{"formula": "α-quartz SiO2(0001) covered with geminal silanols at a density of 9.7 nm⁻²", "case": "band of the O-H stretch of hydrogen-bonded OH bonded to Si (the lower in wavenumber of 2 such; one mode per cell) at the reacting site after the step O-H* + SiMe3(NMe2) → O-SiMe3* + HNMe2, 1.4 nm² supercell", "xc": "rev-vdW-DF2", "remark": "not checked against measurements; the product may have lower forms", "out-of-plane IR intensity per cell [km/mol]": 6.5}